DFT results

Calculations on indium monosulfide (Pnma) with SCAN yield a density of states within about 0.2 eV of the Fermi level of 0.195 states/eV per atom.
With r²SCAN+SOC, we obtain for tantalum carbide (P-62m) a formation energy of -0.23 eV/atom. Experiment gives TaC (Fm-3m) a formation enthalpy of -144.63 kJ/mol (298 K).
With DFT-PBE, we obtain for Ti3Co3SiGe2 (P-62c) a density of 6.739 g/cm³, a mean distance to the nearest neighbour of 2.432 Å, a lattice constant a of 6.108 Å and a lattice constant c of 7.531 Å.
With DFT-HSE06, we obtain for WMo3Se2Te6 (Imm2) a calculated band gap of 1.06 eV.
Calculations on InPS2Te2 (C2) (-1% biaxial strain in the (001) plane) with HSE06@PBE yield a calculated smallest direct gap of 1.031 eV.
Calculations on RuCo3 (R-3m) ((0001) plane strained biaxially by -2%) with DFT-PBEsol yield a volume of 10.9 Å³/atom.
With DFT-PBE, we obtain for HfZr2SiO8 (I-4) (at 10 GPa) (remark: doubtful) a mean electron effective mass of 1.47 m_e.
With DFT-PBEsol, we obtain for TaHfCN (R3m) (using the TaNbCN cell parameters) a density of states within about 0.2 eV of the Fermi level of 0.278 states/eV per atom and a mean Fermi velocity of 8.174 10⁵ m/s.
With SevenNet-l3i5 (machine-learned potential), we obtain for La2ZnTi3O10 (I-4m2) (+1% biaxial strain in the (001) plane, other dimensions held) an energy relative to the unstrained cell of 2.833 meV/atom and a mean in-plane stress, positive in tension of 3.501 GPa.
Calculations on Nb3RuCN2 (I4mm) (at 4 GPa) with LAK yield a density of states within about 0.2 eV of the Fermi level of 0.510 states/eV per atom.
Calculations on WRuAgAl (F-43m) with PET-OMAD-S (machine-learned potential) yield a volume of 14.9 Å³/atom.
With DFT-PBE, we obtain for Nb6PtPd (P4/mmm) ((110) plane strained biaxially by +1%) a density of states within about 0.2 eV of the Fermi level of 1.038 states/eV per atom, an energy relative to the unstrained cell of 2.548 meV/atom and a mean in-plane stress, positive in tension of 2.660 GPa.
With rVV10, we obtain for SrSnO2 (P4mm) (remark: doubtful: the cell is unstable against strain in DFT) an elastic constant C11 of 71.04 GPa, an elastic constant C12 of 98.42 GPa, an elastic constant C13 of 36.59 GPa, an elastic constant C33 of 28.81 GPa and an elastic constant C44 of 21.12 GPa.
Calculations on Cr2Tl (I4/mmm) ((001) plane strained biaxially by -1.5%) with PET-MAD-S 1.6 (machine-learned potential) (remark: without LO-TO splitting) yield a highest zone-center phonon frequency of 220 cm-1.
Calculations on In2GaAlP4 (R3m) (uniaxial strain ε = -2.4% along [11-20]) with vdW-DF2 yield a hole mass (harmonic mean over directions) of 0.198 m_e.
With DFT (LDA), we obtain for HfTaNb2N4 (P2/m) (at 2.5 GPa) a volume of 10.4 Å³/atom.